Simulation summary

cubic EuMg (Pm-3m, no. 221) by DFT-r2SCAN => ΔEf -0.1 eV atom⁻¹
monoclinic KAlS2 (C2/c, no. 15) by HSEsol => ΔEf -1.4 eV atom⁻¹
orthorhombic titanium oxybromide (TiOBr) (Pmmn, no. 59) by DFT-r2SCAN => ΔEf -2.4 eV atom⁻¹
triclinic NaLi3(SO4)2 (P1, no. 1) by DFT-HSE06 => ΔEf -1.9 eV atom⁻¹
hexagonal B8Se12S3I6 (P6_3/m, no. 176) by r²SCAN+rVV10 => ΔEf -0.2 eV atom⁻¹
CrTeCl (P3m1) by r²SCAN+rVV10 => ΔEf -0.9 eV atom⁻¹
BiZnF6 (R-3) by DFT-r2SCAN => ΔEf -2.3 eV atom⁻¹
La3Pt4 (I-43d) by DFT-PBE => ΔEf -1.1 eV atom⁻¹
rhombohedral iron orthosilicate (Fe2SiO4) (R3m, no. 160) by DFT-r2SCAN => ΔEf -2.0 eV atom⁻¹; vs observed: Fe2SiO4 (fayalite, Pnma): formation enthalpy = -1479.9 kJ/mol (298 K)
orthorhombic germanium telluride (GeTe) (Pnma, no. 62) by optB88-vdW => ΔEf -0.1 eV atom⁻¹; vs observed: GeTe (R3m): formation enthalpy = -32.64 kJ/mol (298 K)
rhombohedral LiNiF3 (R-3, no. 148) by r²SCAN+U => ΔEf -2.6 eV atom⁻¹
trigonal MgBeSiC2 (P3m1, no. 156) by HSEsol => ΔEf -0.1 eV atom⁻¹
tetragonal Li2BaF4 (I-42d, no. 122) by DFT-r2SCAN => ΔEf -3.5 eV atom⁻¹
orthorhombic LaYO2(C2O4) (Fmm2, no. 42) by DFT-HSE06 => ΔEf -2.4 eV atom⁻¹
orthorhombic BiSbO3 (Imma, no. 74) by DFT-PBE => ΔEf -1.2 eV atom⁻¹
tetragonal copper molybdate (CuMoO4) (P4_2/m, no. 84) by DFT-r2SCAN => ΔEf -1.6 eV atom⁻¹; vs observed: CuMoO4 (P-1): formation enthalpy = -225 kcal/mol (298 K)
rhombohedral cadmium aluminum selenide (CdAl2Se4) (R-3m, no. 166) by DFT-r2SCAN => ΔEf -0.9 eV atom⁻¹
trigonal Ti3Ta6C7Br2 (P3m1, no. 156) by DFT-r2SCAN => ΔEf -0.9 eV atom⁻¹
monoclinic Ba2Cr5O10 (C2/m, no. 12) by DFT-r2SCAN => ΔEf -2.6 eV atom⁻¹
Rb8Fe2Au7As2 (I4/mmm) by DFT-r2SCAN => ΔEf -0.3 eV atom⁻¹
orthorhombic PrSiB3 (Cmmm, no. 65) by DFT-PBE => ΔEf -0.5 eV atom⁻¹
cubic CsNaThF6 (F-43m, no. 216) by DFT-HSE06 => ΔEf -3.6 eV atom⁻¹
Cr2Fe3NiPt2 (Pm) by DFT-r2SCAN => ΔEf -0.2 eV atom⁻¹
monoclinic LuZrCl7 (P2_1/m, no. 11) by DFT-PBE => ΔEf -2.0 eV atom⁻¹
HgO (C2/c) by r²SCAN+D4 => ΔEf -0.4 eV atom⁻¹; vs observed: HgO (Pnma): formation enthalpy = -21.6 kcal/mol, or -0.468 eV/atom (291 K)
Si2B2O7 (C2) by DFT-r2SCAN => ΔEf -2.8 eV atom⁻¹
CsCa2H5 (I4/mcm) by DFT-r2SCAN => ΔEf -0.5 eV atom⁻¹
monoclinic CuPd2Cl6 (C2/m, no. 12) by r²SCAN+rVV10 => ΔEf -0.7 eV atom⁻¹
Cs2SiSe4 (C2/m) by DFT-r2SCAN => ΔEf -1.0 eV atom⁻¹
orthorhombic CONBr (Cmc2_1, no. 36) by r²SCAN+rVV10 => ΔEf -0.1 eV atom⁻¹
cubic Ti2FeIr (Fm-3m, no. 225) by DFT-r2SCAN => ΔEf -0.7 eV atom⁻¹
tetragonal BeMnCl4 (I-4, no. 82) by r²SCAN+U+rVV10 => ΔEf -1.6 eV atom⁻¹